CsSi (I41/acd), +2.25% biaxial strain in the (100) plane / HSE06@PBE / calculated E_g (direct): 1.681 eV